First-principles data

Task: estimate the PBEsol result for a slab model of the (101) surface of AgO (about 8 Å thick, with C for the outermost O).
Answer: calculated bandgap energy 0.00 eV

Q: What does PBE give for the (10-10) surface of wurtzite CdTe (P63mc) (8.1 Å film)?
A: The average nearest-neighbour interatomic distance is 2.791 Å, the film thickness measured between the outermost atomic centers is 5.955 Å and the smallest interatomic separation is 2.745 Å.

Task: estimate the HSE06@PBE result for the (100) face of Ga2PAs (Pmn21, orthorhombic) (7.9 Å film).
Answer: E_vac − E_CBM 3.53 eV

Q: What does PET-MAD-S 1.6+D3(BJ) (machine-learned potential) give for WMoSe2Te2 (Pmn21, orthorhombic)?
A: The lowest optical-branch frequency at the BZ center (negative for an imaginary mode) is 17.18 1/cm.